Computed values

TiIr4Zn2Ga (space group P4/mmm, no. 123) by r2SCAN -> Drude plasma frequency 4.86 eV, r.m.s. Fermi speed 8.44 ×10⁵ m/s, λ × ρ0 18.0 ×10⁻¹⁶ Ω m², min. plasma freq. 4.77 eV, plasma frequency along the direction where it is highest 5.03 eV, ρ × λ (best axis) 16.0 ×10⁻¹⁶ Ω m²
Y4Ni2In5 (space group P2/m, no. 10) by r2SCAN -> Drude plasma frequency 3.91 eV, r.m.s. Fermi speed 4.74 ×10⁵ m/s, λ × ρ0 16.7 ×10⁻¹⁶ Ω m², min. plasma freq. 2.90 eV, plasma frequency along the direction where it is highest 5.33 eV, ρ × λ (best axis) 9.39 ×10⁻¹⁶ Ω m²
Sr2ScNi9 (space group R-3m, no. 166) by r2SCAN -> Drude plasma frequency 2.90 eV, r.m.s. Fermi speed 2.72 ×10⁵ m/s, λ × ρ0 17.6 ×10⁻¹⁶ Ω m², min. plasma freq. 2.21 eV, plasma frequency along the direction where it is highest 3.19 eV, ρ × λ (best axis) 15.0 ×10⁻¹⁶ Ω m²
La3Pd3Cu (space group C2/m, no. 12) by r2SCAN -> Drude plasma frequency 3.08 eV, r.m.s. Fermi speed 3.40 ×10⁵ m/s, λ × ρ0 19.0 ×10⁻¹⁶ Ω m², min. plasma freq. 2.65 eV, plasma frequency along the direction where it is highest 3.32 eV, ρ × λ (best axis) 16.8 ×10⁻¹⁶ Ω m²
Ti3Cu4Si6 (space group I4/mmm, no. 139) by r2SCAN -> Drude plasma frequency 3.07 eV, r.m.s. Fermi speed 4.24 ×10⁵ m/s, λ × ρ0 23.9 ×10⁻¹⁶ Ω m², min. plasma freq. 2.04 eV, plasma frequency along the direction where it is highest 3.47 eV, ρ × λ (best axis) 19.3 ×10⁻¹⁶ Ω m²
Ag5Br5Cl2 (space group P-1, no. 2) by r2SCAN+rVV10 -> Drude plasma frequency 1.64 eV, r.m.s. Fermi speed 2.63 ×10⁵ m/s, λ × ρ0 54.8 ×10⁻¹⁶ Ω m², min. plasma freq. 0.36 eV, plasma frequency along the direction where it is highest 2.75 eV, ρ × λ (best axis) 20.3 ×10⁻¹⁶ Ω m²
Y3GaO (space group Pm-3m) by r2SCAN -> Drude plasma frequency 3.97 eV, r.m.s. Fermi speed 4.79 ×10⁵ m/s, λ × ρ0 15.3 ×10⁻¹⁶ Ω m²
Ca2LaNi9 (space group R-3m, no. 166) by r2SCAN -> Drude plasma frequency 2.82 eV, r.m.s. Fermi speed 2.68 ×10⁵ m/s, λ × ρ0 18.3 ×10⁻¹⁶ Ω m², min. plasma freq. 2.60 eV, plasma frequency along the direction where it is highest 2.92 eV, ρ × λ (best axis) 17.2 ×10⁻¹⁶ Ω m²
MoMn2B4 (space group Immm, no. 71) by r2SCAN -> Drude plasma frequency 4.54 eV, r.m.s. Fermi speed 4.62 ×10⁵ m/s, λ × ρ0 11.6 ×10⁻¹⁶ Ω m², min. plasma freq. 4.17 eV, plasma frequency along the direction where it is highest 4.76 eV, ρ × λ (best axis) 10.2 ×10⁻¹⁶ Ω m²
Ca3Au7Si4 (space group Imm2, no. 44) by r2SCAN -> Drude plasma frequency 3.88 eV, r.m.s. Fermi speed 5.72 ×10⁵ m/s, λ × ρ0 21.8 ×10⁻¹⁶ Ω m², min. plasma freq. 2.90 eV, plasma frequency along the direction where it is highest 5.03 eV, ρ × λ (best axis) 13.2 ×10⁻¹⁶ Ω m²
Ca6Pd5Pt (space group Cmmm, no. 65) by r2SCAN -> Drude plasma frequency 3.82 eV, r.m.s. Fermi speed 6.17 ×10⁵ m/s, λ × ρ0 22.4 ×10⁻¹⁶ Ω m², min. plasma freq. 3.79 eV, plasma frequency along the direction where it is highest 3.84 eV, ρ × λ (best axis) 21.2 ×10⁻¹⁶ Ω m²
SrMgAu2Zn (space group I-4m2, no. 119) by r2SCAN -> Drude plasma frequency 5.27 eV, r.m.s. Fermi speed 7.23 ×10⁵ m/s, λ × ρ0 14.1 ×10⁻¹⁶ Ω m², min. plasma freq. 4.75 eV, plasma frequency along the direction where it is highest 5.52 eV, ρ × λ (best axis) 12.3 ×10⁻¹⁶ Ω m²